Simulation summary

compound & space group & method & lowest optical phonon frequency at Γ (imaginary shown as negative) [cm⁻¹] \\
\hline
TiHfN & Cmmm, orthorhombic & PBEsol & 55.64 \\
ordered Hf$_{0.8}$Zr$_{0.2}$S$_2$ & C2/m, monoclinic & PBE+D3(BJ) & 49.71 \\
ordered TiGa$_{0.5}$Al$_{0.5}$ & Pmmm, orthorhombic & PET-MAD-S 1.6 (machine-learned potential) & 146.5 \\
Bi3Se2S & P-3m1 & PBEsol & 54.54 \\
VScSi$_4$ & F222, orthorhombic & PBEsol & 158.1 \\
Cd$_2$PI & P3m1, trigonal & PET-OMAD-S+D3(BJ) (machine-learned potential) & 32.82 \\
MoW$_2$Ge$_2$Si$_4$ & Fmm2, orthorhombic & PET-OMAD-S (machine-learned potential) & 127.2 \\
Al$_3$PAs$_2$ & Imm2, orthorhombic & MACE-MPA-0 (machine-learned potential) & 103.4 \\
Ni$_2$Pd$_2$PtFe & C2, monoclinic & EAM (force field) & 83.96 \\
rhombohedral GeBiSbTe4 & R3m & LDA & 38.07 \\
Hg3In & Pmmn & PET-OMAD-S (machine-learned potential) & 13.89 \\
TiPdSi2 & Pmn21 & PET-MAD-S 1.6 (machine-learned potential) & 83.82 \\